{"formula": "GaP", "sg": "F-43m", "case": "S on P's site at the coherent twin boundary on (111), a rotation twin, charge +1, relative to its site in the bulk on the polar fault's lower-energy side", "xc": "r2SCAN (VASP)", "remark": "not checked against measurements; uncertain by about 0.005 eV from the potential step across the fault", "relative energy of the site with local hexagonal stacking 1.2 Å from the fault midplane on the cation-face side [eV]": -0.020, "segregation energy E_seg (negative if favorable) in locally cubic stacking, 2.0 Å from the fault center on the anion-face side [eV]": 0.001, "site energy at 4.3 Å from the fault center toward the cation face (cubic stacking) [eV]": 0.005, "segregation energy E_seg (negative if favorable) in locally cubic stacking, 5.1 Å from the fault center on the anion-face side [eV]": -0.001, "site energy at 7.5 Å from the fault center toward the cation face (cubic stacking) [eV]": 0.002}